Calculated properties

Q: What does PBEsol give for Ta2ZnAl (space group I4/mmm, tetragonal)?
A: The volume is 16.0 A^3/atom.